Computed values

With r²SCAN, we obtain for Sc3TiSn2C2 (P3m1) an interband contribution to ε_2 at 0.5 eV of 44, an interband contribution to ε_2 at 0.75 eV of 24, an interband contribution to ε_2 at 1 eV of 21, an interband contribution to ε_2 at 1.25 eV of 19, an interband contribution to ε_2 at 1.5 eV of 22 and an interband contribution to ε_2 at 2 eV of 17.
Calculations on Ba2PdAl (R3m) with r2SCAN+rVV10 yield an interband contribution to ε_2 at 3 eV of 3.4 and an interband contribution to ε_2 at 5 eV of 2.2.
With r²SCAN, we obtain for orthorhombic SrAg4Ge2 (Cmmm, orthorhombic) an interband contribution to ε_2 at 0.5 eV of 36, an interband contribution to ε_2 at 0.75 eV of 29, an interband contribution to ε_2 at 1 eV of 26, an interband contribution to ε_2 at 1.25 eV of 16, an interband contribution to ε_2 at 1.5 eV of 14 and an interband contribution to ε_2 at 2 eV of 9.7.
Calculations on Mg5In4 (I4/mmm) with r²SCAN yield an interband contribution to ε_2 at 0.5 eV of 174, an interband contribution to ε_2 at 0.75 eV of 81, an interband contribution to ε_2 at 1 eV of 59, an interband contribution to ε_2 at 1.25 eV of 41, an interband contribution to ε_2 at 1.5 eV of 30 and an interband contribution to ε_2 at 2 eV of 19.
Calculations on monoclinic Dy2Mo3Si4 (P21/c, monoclinic) with r²SCAN yield an interband contribution to ε_2 at 0.5 eV of 70, an interband contribution to ε_2 at 0.75 eV of 36, an interband contribution to ε_2 at 1 eV of 31, an interband contribution to ε_2 at 1.25 eV of 28, an interband contribution to ε_2 at 1.5 eV of 22 and an interband contribution to ε_2 at 2 eV of 19.
Calculations on tetragonal ScCuAg (P4/nmm, tetragonal) with r²SCAN yield an interband contribution to ε_2 at 3 eV of 9.5 and an interband contribution to ε_2 at 5 eV of 8.0.
With r²SCAN, we obtain for monoclinic Nb3Pt4Al2 (C2/m, monoclinic) an interband contribution to ε_2 at 3 eV of 17 and an interband contribution to ε_2 at 5 eV of 11.
With r²SCAN, we obtain for tetragonal MgZr2Al (P4/mmm, tetragonal) an interband contribution to ε_2 at 0.5 eV of 47, an interband contribution to ε_2 at 0.75 eV of 32, an interband contribution to ε_2 at 1 eV of 24, an interband contribution to ε_2 at 1.25 eV of 25, an interband contribution to ε_2 at 1.5 eV of 29 and an interband contribution to ε_2 at 2 eV of 20.
With r²SCAN, we obtain for orthorhombic Hf2Cu2Ga3 (Cmcm, orthorhombic) an interband contribution to ε_2 at 0.5 eV of 45, an interband contribution to ε_2 at 0.75 eV of 47, an interband contribution to ε_2 at 1 eV of 44, an interband contribution to ε_2 at 1.25 eV of 26, an interband contribution to ε_2 at 1.5 eV of 22 and an interband contribution to ε_2 at 2 eV of 22.
With r²SCAN, we obtain for tetragonal Ba2Au3Ga4Sn (P-4m2, tetragonal) an interband contribution to ε_2 at 0.5 eV of 76, an interband contribution to ε_2 at 0.75 eV of 46, an interband contribution to ε_2 at 1 eV of 32, an interband contribution to ε_2 at 1.25 eV of 25, an interband contribution to ε_2 at 1.5 eV of 24 and an interband contribution to ε_2 at 2 eV of 18.
With r²SCAN, we obtain for orthorhombic TaVP (Pnma, orthorhombic) an interband contribution to ε_2 at 3 eV of 18 and an interband contribution to ε_2 at 5 eV of 9.9.
Calculations on rhombohedral Ir2AuIn4 (R-3m, rhombohedral) with r²SCAN yield an interband contribution to ε_2 at 0.5 eV of 71, an interband contribution to ε_2 at 0.75 eV of 45, an interband contribution to ε_2 at 1 eV of 34, an interband contribution to ε_2 at 1.25 eV of 27, an interband contribution to ε_2 at 1.5 eV of 21 and an interband contribution to ε_2 at 2 eV of 17.